First-principles data

At the HSE06 level, complex of Ta_W and a nearby H adatom in unsupported monolayer 2H-WSe2 (remark: the same atoms are lower as another defect; not checked against measurements) shows a binding energy of the complex for neutral defects (positive if bound) of 1.51 eV.

At the r2SCAN+rVV10 level, substitutional Fe–S vacancy complex, with Fe at the Mo site, in freestanding monolayer 2H-MoS2 (remark: not checked against measurements) shows a binding energy of the complex for neutral defects (positive if bound) of 1.39 eV.